Compound & Symmetry & Functional & Result & measured \\
\hline
CaY2S4 & Cmcm & DFT-r2SCAN & shear modulus 33.9 GPa; Young's modulus 87.4 GPa; Poisson ratio 0.29; density 3.45 g/cm³; hydrostatic bulk modulus 68.5 GPa; universal anisotropy index 0.62 & CaY2S4 (Yb3S4 type, Pnma): density 3.48 g/cm³ (low-temperature modification, X-ray) \\
gamma-MoNi3 & - & DFT-r2SCAN & elastic constant (C11) 442 GPa; elastic constant (C12) 145 GPa; elastic constant (C13) 162 GPa; elastic constant (C22) 444 GPa; elastic constant (C23) 190 GPa; elastic constant (C33) 422 GPa & - \\